DFT results

RbNa2Be3Sb3 in P-62m by HSEsol => theoretical direct gap E_g^dir 1.34 eV, ρ 3.81 g/cc, E_compound − E_competing phases 53 meV/atom
Cs3NiO2(O2)2 in No. 2 by r2SCAN+U => maximum local magnetic moment 0.81 Bohr magnetons, magnetization 0.15 T, energy by which FM order is favored over the best competing order 7.6 meV per magnetic atom
Ac2NiAlO6 in No. 139 by r2SCAN+U => ρ 8.97 g/cc, E_compound − E_competing phases 38 meV/atom
Ba2TaMoO6 in No. 166 by r2SCAN => formation enthalpy -2.97 eV/atom
Li2Mn2(SO4)3 in Fmm2 by r2SCAN+U => mean atomic volume 11.5 A^3/atom
GdIr in No. 221 by r2SCAN => formation enthalpy -0.77 eV/atom
Lu2SbSe3I3 in No. 8, gap: HSE06, wavelength: 589, thickness: 500 by an independent-particle absorption spectrum (r2SCAN, shifted to HSE06's gap) => constringence 5.3
CoZr4N4 in No. 156 by r2SCAN (remark: the magnetic order is undecided) => magnetic moment 0.22 Bohr magnetons per atom
TlCl2 in No. 140 by r2SCAN+rVV10 => shear modulus G 7 GPa, Young's modulus of elasticity 19 GPa
CoMnF6 in No. 5 by PBE+U => theoretical band-gap energy 1.83 eV
InAl4P5 in No. 82 by r2SCANh => formation enthalpy -0.69 eV/atom
CsW2F7 in No. 123 by r2SCAN+U+rVV10 => formation enthalpy -2.61 eV/atom
CuCo(SeO3)2 in P21/c by r2SCAN+U (remark: the magnetic order is undecided) => maximum local magnetic moment 2.55 Bohr magnetons, magnetization 0.20 T, energy by which FM order is favored over the best competing order -6.9 meV per magnetic atom
Li2MgS2 in Cm by r2SCAN => mean atomic volume 16.6 A^3/atom
Cu2Si4O9 in No. 5 by r2SCAN => formation enthalpy -2.46 eV/atom
Si3As4 in No. 215 by r2SCAN => ρ 4.22 g/cc, E_compound − E_competing phases 68 meV/atom, cohesive energy (E_coh) 3.69 eV/atom
NaThO(BO3) in No. 187 by r2SCAN => mean atomic volume 14.1 A^3/atom
Li3BaF5 in No. 160 by r2SCAN => magnetic moment 0.00 Bohr magnetons per atom
Pa2Mo2O11 in Cmm2 by r2SCAN => ρ 3.95 g/cc, E_compound − E_competing phases 49 meV/atom, cohesive energy (E_coh) 6.49 eV/atom
Rb5OI2Br in P4mm by r2SCAN+rVV10 => magnetic moment 0.00 Bohr magnetons per atom
Ta2NbN in No. 20 by r2SCAN => magnetic moment 0.00 Bohr magnetons per atom
CaBi3 in No. 225 by r2SCAN => formation enthalpy -0.23 eV/atom
BeMn4S5 in No. 156 by a learned potential, which relaxed it where DFT didn't => average atomic volume at the MLIP-relaxed geometry 20.56 A^3/atom, formation energy E_f from a purely MLIP-based relaxation -1.079 eV/atom, MLIP E_hull (MLIP-relaxed structure) 83 meV/atom
Li4(PO4)F in No. 9 by r2SCAN => ρ 2.45 g/cc, E_compound − E_competing phases 9 meV/atom, cohesive energy (E_coh) 4.89 eV/atom